Formula & Symmetry & Method & Formation energy per atom [eV/atom] \\
\hline
orthorhombic Fe$_2$CoNi$_5$ & Cmmm & r2SCAN meta-GGA & -0.12 \\
triclinic LiAg$_3$Cd$_2$Ge$_2$Se$_6$Te$_2$ & P1 & GGA-PBEsol & -0.32 \\